Simulation summary

Task: estimate the HSE06 result for AcZnGeH [P3m1].
Answer: computed electronic band gap 0.73 eV

Q: What does r²SCAN give for RhAuSn₂ [P3̄m1]?
A: The computed electronic band gap is 0.00 eV.

Task: estimate the r2SCAN+U result for rhombohedral PrMn₇O₁₂ (remark: 4f levels left out).
Answer: computed electronic band gap 0.00 eV

Q: What does HSE06 give for ordered Rb₁.₅K₀.₅AuBi [Pm]?
A: The computed electronic band gap is 1.47 eV.

Q: What does HSE06 give for Li₃AlAs₂ [Ibam]?
A: The computed electronic band gap is 1.71 eV.

Q: What does r²SCAN give for TlMo₆S₈ [R3̄]?
A: The computed electronic band gap is 0.00 eV.
As measured, it has a band gap of 0 eV (Mo6PbS8 type, a metal, no gap).

Task: estimate the HSE06 result for Li₂Ca₄Si₄O₁₃ [P1̄].
Answer: computed electronic band gap 6.28 eV

Q: What does HSE06 give for Na₃BaEu₂BiSb₂ [Amm2]?
A: The computed electronic band gap is 1.23 eV.

Task: estimate the HSE06 result for ZnAu2F8 [C2/m].
Answer: computed electronic band gap 3.53 eV

Task: estimate the r2SCAN+rVV10 result for Sc₆SnSb₅ [C2/m].
Answer: computed electronic band gap 0.00 eV

Q: What does HSE06 give for Cm₂Tc₂O₇ [Fd3̄m]?
A: The computed electronic band gap is 2.77 eV.

Q: What does HSE06 give for Ca2Ir2O7 [Fd-3m]?
A: The computed electronic band gap is 0.14 eV.

Q: What does r2SCAN+U give for HgInNpI₆ [P312]?
A: The computed electronic band gap is 1.40 eV.

Task: estimate the HSE06 result for Fe₃AsN [I4/mcm].
Answer: computed electronic band gap 0.00 eV

Q: What does HSE06 give for Ac2GeBr2 [R-3m]?
A: The computed electronic band gap is 0.93 eV.

Task: estimate the r²SCAN result for Pt₄GaBi₅ [C2/m].
Answer: computed electronic band gap 0.00 eV